First-principles data

| formula | space group | method | remark | net moment [μB per atom] | measured |
|---|---|---|---|---|---|
| PdK2P2 | Cmcm, No. 63 | HSEsol | - | 0.00 | - |
| Y2ZnGe | Cmcm | DFT-r2SCAN | - | 0.00 | - |
| RbTlMo2O8 | P-3 | DFT-r2SCAN | - | 0.00 | - |
| Ta3Ti2C3N2 | I4/mmm, No. 139 | DFT-r2SCAN | - | 0.00 | - |
| TlRb3H6 | P2_1/c, No. 14 | DFT-r2SCAN | - | 0.00 | - |
| CaZn | Cmcm | DFT-r2SCAN | - | 0.00 | - |
| Pt2Eu3 | R-3, No. 148 | DFT-r2SCAN | - | 4.26 | - |
| FeLuO3 | R3c, No. 161 | DFT-r2SCAN | - | 0.00 | FeLuO3 (orthoferrite, Pnma): saturation moment per atom = 0.0108 μB (in a saturating field, weak ferromagnetic moment of canted antiferromagnet) |
| Zn4Lu | I4/mmm, No. 139 | DFT-r2SCAN | - | 0.00 | - |
| CsPbPS4 | Pnma | DFT-r2SCAN | - | 0.00 | - |
| Tc2BiKO6 | R3, No. 146 | r²SCAN+rVV10 | - | 0.00 | - |
| RbCuCoF7 | Pm | r²SCAN+U | - | 0.00 | - |
| LiFeO5P | Cmme, No. 67 | r²SCAN+U | the magnetic order is undecided | 0.50 | - |
| RaSn2As2 | R-3m | rev-vdW-DF2 | - | 0.00 | - |
| BiPb2Ba | P4/mmm, No. 123 | DFT-r2SCAN | - | 0.00 | - |
| NdSF | P4/nmm, No. 129 | DFT-r2SCAN | 4f moments left out | 0.00 | - |
| RuNbGe | Ima2, No. 46 | DFT-r2SCAN | - | 0.00 | - |
| Au3Tl2In | P63/mmc | DFT-r2SCAN | - | 0.00 | - |
| RhCa2BaO5 | Immm, No. 71 | DFT-r2SCAN | - | 0.00 | - |
| Mn7V4O19H3 | P6_3mc, No. 186 | r²SCAN+U+rVV10 | the magnetic order is undecided | 1.03 | - |
| Pt5Ir2Ni7Ta6 | C2/m, No. 12 | DFT-r2SCAN | - | 0.00 | - |
| Ir5OsTi2B | P4/nmm, No. 129 | DFT-r2SCAN | - | 0.00 | - |
| TaVW2 | F-43m | DFT-r2SCAN | - | 0.00 | - |
| Cu3LuSe3 | P-31m, No. 162 | DFT-r2SCAN | - | 0.00 | - |